Calculated properties

| compound | symmetry | case | functional | remark | result |
|---|---|---|---|---|---|
| PrPd3S4 | Pm-3n | - | r²SCAN | - | DOS near EF (about ±0.4 eV) 0.686 states/eV per atom; spin polarization near the Fermi level 64.43 %; maximum atom-resolved spin moment 2.005 Bohr magnetons |
| HfPd3 | Pm-3m | neutral Pd vacancy, 32-atom cell | r²SCAN | doubtful | DOS near EF (about ±0.4 eV) 0.382 states/eV per atom |
| Ba2NiN2 | I4/mmm | (001) surface, 18.9 Å film | r2SCAN+rVV10 | - | magnetic moment per atom 0.40 μB/atom |
| HfSSe3Ta | Pm | two-dimensional (2D) nanosheet, 1 layer thick | HSE06+D3(BJ) | - | work function Φ 5.00 eV |
| KLiS(11-20) surface | P63/mmc | slab thickness = 8.3 Å | BEEF-vdW | - | ionisation energy 4.42 eV |
| In4AlPSb4 | Imm2 | (010) surface, 11.2 Å film | GGA-PBEsol | - | surface formation energy 0.48 J m-2 |
| Cu2HgSnSe3Te | Cm | neutral Sn-on-Hg antisite, 32-atom cell | GGA-PBEsol | - | DOS near EF (about ±0.4 eV) 0.168 states/eV per atom |
| Ti8InPbSn2 | Imm2 | - | r²SCAN | - | DOS near EF (about ±0.4 eV) 0.877 states/eV per atom; mixing energy relative to Ti4PbSn and Ti4InSn in the P-6m2 structure -3.653 meV atom⁻¹ |